Simulation summary

* HfRu2B2 in I4/mmm, at 8 GPa: hybrid DFT (HSE06) lowest optical-branch frequency at the BZ center (negative for an imaginary mode) 128.6 1/cm
* Al5In2Sb4As3 in R3m, at 3 GPa: hybrid DFT (HSE06) lowest optical-branch frequency at the BZ center (negative for an imaginary mode) 27.76 1/cm
* MoNbTaSi6 in P2: DFT-PBEsol lowest optical-branch frequency at the BZ center (negative for an imaginary mode) 140.0 1/cm, electron-phonon coupling strength λ 0.303, electron mean free path at 300 K 7.267 nm
* ZrV2Mg2 in I4/mmm: PET-OMAD-S (machine-learned potential) (remark: not the ground state) lowest optical-branch frequency at the BZ center (negative for an imaginary mode) 73.49 1/cm
* Zr2SSeTe2 in P3m1, +1.6% uniaxial strain along [11-20]: r2SCAN+D3(BJ) lowest optical-branch frequency at the BZ center (negative for an imaginary mode) 20.07 1/cm
* VZr2Ti in F-43m: MACE-MPA-0 (machine-learned potential) lowest optical-branch frequency at the BZ center (negative for an imaginary mode) -63.14 1/cm
* Cu5Ag in Pmmm: EAM (force field) lowest optical-branch frequency at the BZ center (negative for an imaginary mode) 71.31 1/cm
* Sn3Ge3N8 in R-3m: PET-MAD-S 1.6 (machine-learned potential) lowest optical-branch frequency at the BZ center (negative for an imaginary mode) 135.0 1/cm, average κL at 300 K 28.95 W/(m·K), lattice thermal conductivity perpendicular to the c axis at 300 K 25.48 W/(m·K), lattice thermal conductivity in the c direction at 300 K 35.90 W/(m·K), Tr(κL)/3 at 300 K with zero isotopic mass variance 30.85 W/(m·K)
* MnLaAs in P4/nmm: rVV10 lowest optical-branch frequency at the BZ center (negative for an imaginary mode) 85.20 1/cm
* TiSi2C3 in P3m1: PET-OMat-S (machine-learned potential) lowest optical-branch frequency at the BZ center (negative for an imaginary mode) 123.0 1/cm
* B1 PbSe, -3.6% uniaxial strain along [111]: GFN1-xTB (tight binding) lowest optical-branch frequency at the BZ center (negative for an imaginary mode) -69.89 1/cm
* SnLi2MgSe3Te in Cm: DFT-PBEsol lowest optical-branch frequency at the BZ center (negative for an imaginary mode) 51.34 1/cm